Computed values

Calculations on an O atom (bonded to 1 In and 2 Zn; 2.83 Å from the defect) at an O vacancy holding one H (charge -1; as H on metal; the missing O was bonded to 3 In and 1 Ga; nearest metals Ga at 2.0 Å, Ga at 2.2 Å, In at 2.3 Å, In at 2.3 Å and In at 2.9 Å) in amorphous form of InGaZnO4 with HSE06 on r2SCAN geometries (remark: such values missed their lab check; a learned potential made the glass; metals trap two of the electrons, and in HSE06 such forms are almost never as stable as charge +1; includes a lasting rearrangement of the glass; the sign means little, as η is near 1) yield a quadrupole coupling C_Q of ¹⁷O of -4.17 MHz.

With HSE06 on r2SCAN geometries, we obtain for an O atom (bonded to 3 In; 3.30 Å from the defect) at an O vacancy holding one H (charge -1; as H on metal; the missing O was bonded to 3 In; nearest metals In at 1.4 Å, In at 1.9 Å, In at 2.3 Å, In at 3.1 Å and In at 3.8 Å) in amorphous form of In2O3 (remark: such values missed their lab check; a learned potential made the glass; metals trap two of the electrons, and in HSE06 such forms are almost never as stable as charge +1) a quadrupole coupling C_Q of ¹⁷O of 5.09 MHz.

With LAK on r2SCAN geometries, we obtain for an O atom (bonded to 1 In and 2 Ga; 3.11 Å from the defect) at an O vacancy holding one H (charge +1; as H on metal; the missing O was bonded to 4 Ga; nearest metals Ga at 1.8 Å, Ga at 2.0 Å, Ga at 2.2 Å, Ga at 2.2 Å and Ga at 3.3 Å) in In-Ga-O in the amorphous phase (In:Ga at. ratio 1:2) (remark: such values missed their lab check; a learned potential made the glass) a quadrupole coupling C_Q of ¹⁷O of 5.21 MHz.

With r²SCAN, we obtain for an O atom (bonded to 2 In and 1 Ga at 1.87 to 2.15 Å) in a-In–Ga–Zn–O with cation ratio In:Ga:Zn = 2:2:1 (defect-free, melt-quenched sample 2) (remark: such values missed their lab check; a learned potential made the glass) a quadrupole coupling C_Q of ¹⁷O of 6.15 MHz and a field-gradient asymmetry η of 0.78.

With LAK on r2SCAN geometries, we obtain for an O atom (bonded to 2 Ga and 1 Zn; 2.49 Å from the defect) at an O vacancy holding one H (charge -1; as H on metal; the missing O was bonded to 2 Ga and 1 Zn; nearest metals Zn at 1.2 Å, Ga at 1.8 Å, Ga at 2.2 Å, Zn at 3.1 Å and Zn at 3.6 Å) in a-In–Ga–Zn–O with cation ratio In:Ga:Zn = 1:3:2 (remark: such values missed their lab check; a learned potential made the glass; metals trap two of the electrons, and in HSE06 such forms are almost never as stable as charge +1; includes a lasting rearrangement of the glass) a quadrupole coupling C_Q of ¹⁷O of 5.57 MHz.

With HSE06 on r2SCAN geometries, we obtain for an O atom (bonded to 3 Ga; 3.18 Å from the defect) at interstitial H (charge +1; as a hydroxyl; nearest metals Ga at 2.4 Å, Ga at 2.6 Å, Ga at 2.6 Å, Ga at 2.8 Å and Ga at 3.4 Å) in Ga-Zn-O in the amorphous phase (Ga:Zn at. ratio 5:1) (remark: such values missed their lab check; a learned potential made the glass; includes a lasting rearrangement of the glass) a quadrupole coupling C_Q of ¹⁷O of 6.45 MHz.

With HSE06 on r2SCAN geometries, we obtain for an O atom (bonded to 1 In, 1 Ga and 1 Zn; 1.60 Å from the defect) at interstitial H (charge +1; as a hydroxyl; nearest metals Ga at 2.5 Å, In at 2.5 Å, In at 2.6 Å, Ga at 2.7 Å and In at 2.8 Å) in a-In–Ga–Zn–O with cation ratio In:Ga:Zn = 4:2:3 (remark: such values missed their lab check; a learned potential made the glass) a quadrupole coupling C_Q of ¹⁷O of -2.66 MHz.

Calculations on an O atom (bonded to 1 In, 1 Ga and 1 Zn at 1.86 to 2.13 Å) in a-In–Ga–Zn–O with cation ratio In:Ga:Zn = 1:1:2 (defect-free, melt-quenched sample 5) with r²SCAN (remark: such values missed their lab check; a learned potential made the glass) yield a quadrupole coupling C_Q of ¹⁷O of 4.50 MHz and a field-gradient asymmetry η of 0.67.